Q: What does r²SCAN on r²SCAN+rVV10 geometries give for a surface Ta atom (bonded to 5 N, and to C of the adsorbate; 0.6 Å below the adsorbate-free surface's top heavy atom; one of 3 alike) beside intact adsorbed aniline on clean (100) facet of the cubic polymorph of TaN (distorted structure) (adsorbed at an areal density of 0.65/nm²) (remark: the thin slab distorts; the surface is metastable, as it has a lower form)?
A: The Bader charge of Ta (ground state) is 1.94 e, the Bader charge of Ta (with the core hole, counting its charge) is 1.42 e and the range of the initial-state Ta 4f7/2 shifts over the like atoms (highest less lowest) is 0.11 eV.